At the PBEsol+DMFT level, hexagonal intermetallic Y3Ni2AuIn3 (P-62m, No. 189) shows a largest lasting magnetic moment of any d shell in the paramagnetic regime of 0.050 Bohr magnetons, a max. instantaneous d moment of 1.008 Bohr magnetons and a m*/m_band of 1.094.
According to r2SCAN meta-GGA, As_Ti in LiNbO3-type TiMgO3 (R3c, No. 161) (1 of 8 replaced) (remark: doubtful: two programs disagree under PBEsol) has an energy of substitution of 7.2 eV.
At the DFT (PBEsol) level, N_C (site 2 of 2) in beta-Nb2C (P-31m, No. 162) (1 of 9 replaced) shows an energy of substitution of -1.6 eV.
According to HSE06@PBE, an atomically thin sheet of monoclinic ordered WS1.5Se0.5 (Cm, No. 8) (2 ML) has a computed energy band gap of 1.7 eV.